Simulation summary

With HSE06 on r²SCAN geometries, we obtain for an O atom (bonded to 4 In; 2.81 Å from the defect) at an O vacancy (charge 0; the missing O was bonded to 2 In and 1 Zn; nearest metals Zn at 1.6 Å, In at 1.9 Å, In at 1.9 Å, Ga at 3.3 Å and Zn at 3.6 Å) in a-InGaZnO4 model prepared by cooling at 3 K/ps (remark: such values missed their lab check; a learned potential made the glass) a ¹⁷O quadrupole coupling C_Q (eQV_zz/h) of 3.36 MHz.